DFT results

Q: What does r2SCAN+rVV10 give for the reaction [C5H13O2Si]* + Ru(dmbd)(CO)3 → [C5H13O2Si]Ru(dmbd)(CO)2* + CO (Ru(dmbd)(CO)3 = tricarbonyl(2,3-dimethylbutadiene)ruthenium) at a full inhibitor layer of trimethoxy(propyl)silane (bound by Si(nPr)(OMe)3 + H* → SiC5H13O2* + CH4O; 2.8 per nm²) on amorphous SiO2 surface with an OH density of 4.1 nm⁻² (1.45 nm² cell) (remark: not checked against measurements; one patch of a glass that a learned potential made; the slab has a lower form)?
A: The ΔE‡ relative to the separated reactants is 1.38 eV, the activation energy from the adsorbed state is 1.98 eV, the energy of the adsorbed products relative to the separated reactants is 1.34 eV and the overall energy change of reaction from isolated reactants to isolated products is 1.45 eV.